First-principles data

NiSnSb [No. 31], (010) slab, 10.9 Å film / GGA-PBEsol / E_surf: 1.38 J/m2
Li3Tl2Br5 [C2/m], (010) surface, 4.2 Å film / DFT-LDA (remark: doubtful: it includes the strain energy of another functional's geometry) / E_surf: 0.29 J/m2
Sr2Rh3Sb4 [No. 69], (001) slab, 13.3 Å film / vdW-DF3-opt2 (remark: doubtful: it includes the strain energy of another functional's geometry) / E_surf: 0.38 J/m2
IrNi5 [Amm2], (010) surface, 3.8 Å film / r2SCAN meta-GGA / E_surf: 2.43 J/m2
MgAu2Ga [No. 194], (10-10) slab, 11.4 Å film / r2SCAN+SOC (remark: doubtful: it includes the strain energy of another functional's geometry) / E_surf: 1.33 J/m2
Ru3CoAl4 [I4/mmm], (100) surface, 8.3 Å film / r2SCAN+rVV10 / E_surf: 2.74 J/m2
Ra2TeF2 [I4/mmm], (100) surface, 8.9 Å film / r2SCAN meta-GGA / E_surf: 0.71 J/m2
Au5Sn4 [No. 87], (001) slab, 8.1 Å film / WC (remark: doubtful: it includes the strain energy of another functional's geometry) / E_surf: 0.72 J/m2
Y2Se3 [C2/c], (010) surface, 6.0 Å film / mBEEF (remark: doubtful: it includes the strain energy of another functional's geometry) / E_surf: 0.46 J/m2
Ba3WO6 [C2/m], (010) surface, 12.1 Å film / GGA-PBEsol / E_surf: 0.63 J/m2
AlB2N2P [No. 119], (100) slab, 7.4 Å film / r2SCAN+D3(BJ)-ATM / E_surf: 1.73 J/m2
MgSc3Ru2 [P4/mmm], (110) surface, 6.8 Å film / DFT-LDA (remark: doubtful: it includes the strain energy of another functional's geometry) / E_surf: 1.79 J/m2
Rb2AgTaS4 [No. 70], (010) slab, 13.5 Å film / r2SCAN meta-GGA / E_surf: 0.23 J/m2
TiV3 [No. 129], (100) slab, 8.9 Å film / PET-MAD-S 1.6 (machine-learned potential) / E_surf: 2.45 J/m2
KRh2As2 [No. 139], (101) slab, 11.4 Å film / HSE06 hybrid DFT (remark: doubtful: it includes the strain energy of another functional's geometry) / E_surf: 0.88 J/m2
ordered MgSe0.5Te0.5 [No. 123], (110) slab, 11.4 Å film / SevenNet-0 (machine-learned potential) / E_surf: 0.12 J/m2
Ti3Ru [No. 71], (010) slab, 13.3 Å film / r2SCAN+SOC (remark: doubtful: it includes the strain energy of another functional's geometry) / E_surf: 2.22 J/m2
CaPd4P2 [No. 136], (001) slab, 3.7 Å film / r2SCAN+D3(BJ) / E_surf: 1.52 J/m2
ZnAlAsSe [No. 160], (11-20) slab, 8.0 Å film / GGA-PBEsol / E_surf: 0.60 J/m2
clinopyroxene CaZnGe2O6 [C2/c], (001) surface, 7.9 Å film / PET-OMat-S (machine-learned potential) / E_surf: 0.69 J/m2
ZrTaO4 [No. 14], (001) slab, 10.5 Å film / DFT-LDA (remark: doubtful: it includes the strain energy of another functional's geometry) / E_surf: 1.51 J/m2
LaZrCu [No. 63], (001) slab, 12.3 Å film / r2SCAN meta-GGA / E_surf: 1.23 J/m2
MoRuAl [No. 107], (110) slab, 6.2 Å film / DFT-LDA (remark: doubtful: it includes the strain energy of another functional's geometry) / E_surf: 2.76 J/m2
ThPtIn [No. 189], (10-10) slab, 13.0 Å film / r2SCAN meta-GGA / E_surf: 1.46 J/m2
BaSrCdPBi [No. 36], (100) slab, 9.2 Å film / HSE06 hybrid DFT / E_surf: 0.63 J/m2
GdCuOSe [No. 129], (100) slab, 3.9 Å film / SevenNet-0 (machine-learned potential) / E_surf: 0.60 J/m2
FeRhCu2 [No. 119], (100) slab, 5.5 Å film / r2SCAN meta-GGA / E_surf: 2.14 J/m2
Ru3Ir2Ni [P3m1], (11-20) surface, 5.4 Å film / SevenNet-l3i5 (machine-learned potential) / E_surf: 2.61 J/m2
Mg2Cd2S3Se [No. 8], (010) slab, 10.3 Å film / PET-OMat-S (machine-learned potential) / E_surf: 0.38 J/m2
MoIr3Al2 [No. 123], (110) slab, 12.2 Å film / GGA-PBEsol / E_surf: 2.74 J/m2
V8AlGe2 [No. 12], (100) slab, 10.8 Å film / MACE-MPA-0 (machine-learned potential) / E_surf: 2.02 J/m2
Nb3MoCN2 [Immm], (100) surface, 10.9 Å film / PET-MAD-S 1.6 (machine-learned potential) / E_surf: 1.58 J/m2